Simulation summary

Q: What does HSE06 ΔSCF give for an O atom (bonded to 1 Ge at 1.84 Å and 2 Al at 1.85 to 1.92 Å; 1.8 Å from the defect's centre; 1.5 Å into the amorphous Al2O3 from the interface) at a Ge dangling bond (backed by three Ge) (charge +1; 0.3 Å into the Ge from the interface) in a stack of Al2O3 on Ge(001) (remark: atoms' shifts narrowly missed their lab check; one small model of the interface; includes a wider rearrangement of the stack)?
A: The core-level O 1s binding-energy shift (relative to the same atom without the defect) is 2.21 eV.

Task: estimate the r2SCAN+rVV10 result for a free-standing graphene sheet with a six-atom vacancy (one ring), N substituted at its 6 edge sites and one NO molecule on top (physisorbed).
Answer: largest displacement of an atom of the sheet 0.04 Å

Q: What does r2SCAN on HSE06 geometries give for La on Zr's site next to Nb on Zr's site in monoclinic ZrO2 (P21/c) (charge -1, spin 1/2, about C1 symmetry, nucleus: O with 1 Nb at 2.04 Å and 2 Zr at 2.10 to 2.14 Å, 2.04 Å from the atom with the most spin)?
A: The quadrupole coupling eQVzz/h of ¹⁷O is -1.56 MHz and the net spin on the atom (in its Voronoi cell) is 0.030 electrons.

Q: What does r²SCAN give for interstitial Ru at the 30° Shockley partial in Si (Fd-3m) (Burgers vector 1/6⟨112⟩, line along ⟨110⟩, glide plane (111), core structure: glide set, with its core atoms paired along the line, one defect per 15.4 Å of line) (remark: not checked against measurements)?
A: The transition level above the bulk valence band (0/-1, at the core) is 0.61 eV and the transition level above the bulk valence band (0/-1, in the bulk) is 0.77 eV.